DFT results

Compound & Symmetry & Method & Direct absorption edge (α = 1 μm⁻¹) [eV] & Calculated absorption onset relative to the band gap [eV] & Direct absorption edge (α = 10 μm⁻¹) [eV] & 589 nm absorption coefficient due to k-conserving transitions [per μm] & Ideal solar cell efficiency for a 0.5 μm thick absorber with direct absorption only [%] \\
\hline
C12H12BrIO2 & P-1, No. 2 & r2SCAN+rVV10 shifted to the HSE06 gap & 4.46 & 0.04 & 4.50 & 0.00 & 0.0 \\
Zr3WN6 & Cmc21 & r2SCAN shifted to the HSE06 gap & 2.95 & 0.35 & 3.19 & 0.00 & 4.5 \\
LiBiCu$_2$F$_8$ & I422, No. 97 & r2SCAN shifted to the HSE06 gap & 5.03 & 0.20 & 5.15 & 0.00 & 0.0 \\
C$_{22}$H$_{24}$N$_4$O$_4$Zn & P$\bar{1}$, No. 2 & r2SCAN+rVV10 shifted to the HSE06 gap & 3.15 & 0.28 & 3.62 & 0.00 & 3.8 \\
BaHgSnS$_4$ & Ama2, No. 40 & r2SCAN+rVV10 shifted to the HSE06 gap & 3.05 & 0.13 & 3.54 & 0.00 & 4.0 \\
RbMg(CO$_3$)F & P$\bar{6}$2m, No. 189 & r2SCAN shifted to the HSE06 gap & 8.37 & 1.59 & 8.50 & 0.00 & 0.0 \\
CaZnNp$_2$O$_8$ & Cmmm, No. 65 & r2SCAN shifted to the HSE06 gap & 4.06 & 0.84 & 4.25 & 0.00 & 0.4 \\
Sr$_2$ZnO$_2$IBr & I4mm, No. 107 & r2SCAN+rVV10 shifted to the HSE06 gap & 4.46 & 1.30 & 5.10 & 0.00 & 0.0 \\